First-principles data

Calculations on YInS₃ (Pnma, no. 62) (element: In) with r²SCAN yield a lowest r2SCAN phonon frequency among zone-center optical and cell-doubling modes of 33 cm^-1. Calculations on CuHgTeI (Pna21) (element: Cu) with r²SCAN yield a lowest r2SCAN phonon frequency among zone-center optical and cell-doubling modes of 13 cm^-1. With r²SCAN, we obtain for AgCuZnSnTe₄ (I4̄, no. 82) (element: Cu) a lowest r2SCAN phonon frequency among zone-center optical and cell-doubling modes of 32 cm^-1.